Computed values

According to RPBE, BaSrTiSnO6 in Pmm2 (remark: doubtful: it includes the strain energy of another functional's geometry) has a ΔE_mix vs. P4mm Ba2TiSnO6 and P4mm Sr2TiSnO6 of 4.006 meV/atom.